First-principles data

gaseous WHCl3⁻, quartet, anion of: trichlorohydridotungsten by PBE0-D3(BJ)//ωB97X-D3(BJ) (remark: the doublet is spin-contaminated, so the true gap may differ much) -> electronic energy of the doublet relative to the quartet 0.44 eV
gaseous VOF⁻, quartet, anion of: fluorooxovanadium by B2GP-PLYP-D3(BJ)//ωB97X-D3(BJ) (remark: the doublet is spin-contaminated, so the true gap may differ much) -> electronic energy of the doublet relative to the quartet 0.46 eV
gaseous Co(NMe2)⁺, quartet, cation of: (dimethylamido)cobalt by r2SCAN-D4//ωB97X-D3(BJ) (remark: the doublet is spin-contaminated, so the true gap may differ much) -> electronic energy of the doublet relative to the quartet 0.34 eV
gaseous WOCl, name: chlorooxotungsten by PBE0-D3(BJ)//ωB97X-D3(BJ) (remark: the doublet is spin-contaminated, so the true gap may differ much) -> electronic energy of the doublet relative to the quartet 0.55 eV
gaseous MoCpF2, name: (cyclopentadienyl)difluoromolybdenum by ωB97M-V//ωB97X-D3(BJ) (remark: a ground state's spin is unsure) -> electronic energy of the doublet relative to the quartet -0.04 eV
gaseous MoCpCl2, name: dichloro(cyclopentadienyl)molybdenum by ωB97M-V//ωB97X-D3(BJ) (remark: the doublet is spin-contaminated, so the true gap may differ much) -> electronic energy of the doublet relative to the quartet 0.21 eV
gaseous WBr4⁻, quartet, anion of: tungsten tetrabromide by B2GP-PLYP-D3(BJ)//ωB97X-D3(BJ) (remark: the doublet is spin-contaminated, so the true gap may differ much) -> electronic energy of the doublet relative to the quartet 0.38 eV
gaseous W(OH)3, name: trihydroxotungsten by ωB97M-V//ωB97X-D3(BJ) (remark: a ground state's spin is unsure) -> electronic energy of the doublet relative to the quartet 0.00 eV
gaseous MoBr(CO)2, name: bromodicarbonylmolybdenum by PBE0-D3(BJ)//ωB97X-D3(BJ) (remark: a ground state's spin is unsure) -> electronic energy of the doublet relative to the quartet 0.10 eV
gaseous NiCl2(NHMe2)⁺, quartet, in loosely held pieces, cation of: dichloro(dimethylamine)nickel by PBE0-D3(BJ)//ωB97X-D3(BJ) (remark: a ground state's spin is unsure) -> electronic energy of the doublet relative to the quartet -0.06 eV
gaseous Fe(CO)3(OH2)⁺, quartet, cation of: aquatricarbonyliron by B2GP-PLYP-D3(BJ)//ωB97X-D3(BJ) (remark: a ground state's spin is unsure) -> electronic energy of the doublet relative to the quartet 0.02 eV
gaseous Ti(OiPr), name: isopropoxotitanium by ωB97M-V//ωB97X-D3(BJ) (remark: the doublet is spin-contaminated, so the true gap may differ much; a ground state's spin is unsure) -> electronic energy of the doublet relative to the quartet -0.08 eV